First-principles data

1. lead chromium tin oxide PbCr3Sn4O12 (space group #204): PBE+U largest atomic spin magnetic moment 3.740 μB
2. MgCoGe2N4 (space group #8): MACE-MPA-0 (machine-learned potential) (remark: without LO-TO splitting) ω_max(Γ) 785 cm^-1
3. GaInBN3 (space group Amm2): rVV10 electron effective mass 0.18 m_0
4. intermetallic Co2PtNi2 (space group #166): PBEsol electronic DOS in a window of about ±0.2 eV centered on the Fermi energy 1.227 states/eV per atom, spin polarisation in the vicinity of the Fermi level -73.68 %, largest atomic spin magnetic moment 1.774 μB
5. ordered CoGa0.5Al0.5 (space group #123), under biaxial strain of +0.8% in the (100) plane: PBE mean atomic volume 12 Å3/atom
6. tin lead silicide SnPbSi6 (space group #160): PW91 (remark: doubtful) G_VRH 39.41 GPa, aggregate Young's modulus Y (VRH) 98.30 GPa, elastic modulus C11 126.3 GPa, elastic modulus C12 40.82 GPa, elastic modulus C13 30.90 GPa, elastic modulus C33 125.8 GPa
7. NbVSe4 (space group Cmmm): MACE-MPA-0 (machine-learned potential) (remark: not the ground state) E_form -0.6 eV per atom
8. Ba3V2P4O18 (space group #2): PBE+U largest atomic spin magnetic moment 0.000 μB
9. cadmium telluride: PET-OMat-S+D3(BJ) (machine-learned potential) bulk modulus B0 38 GPa; vs measured: bulk modulus = 42.4 GPa (cubic, 298 K)
10. Li3NbS4 (space group P-43m), +1.5% biaxial strain in the (001) plane: PET-OMat-S (machine-learned potential) mean atomic volume 29 Å3/atom
11. intermetallic NiInSn (space group #8), in the AuInSn lattice: LDA computed band gap 0.0 eV
12. Sr6SiGeO2 (space group #44): MACE-MPA-0 (machine-learned potential) mean atomic volume 26 Å3/atom
13. PtSe2, sheet: GFN1-xTB (tight binding) hole effective mass mh* harmonically averaged over directions 2.032 m_0
14. ScPb2PS6 (space group #225): PBE (remark: doubtful: it includes the strain energy of another functional's geometry) E_form -0.4 eV per atom
15. GaTe, sheet: PBE lowest zone-center optical phonon frequency (negative if imaginary) 46.96 cm^-1
16. ordered GaP0.625As0.375 (space group #6): revPBE mean atomic volume 23 Å3/atom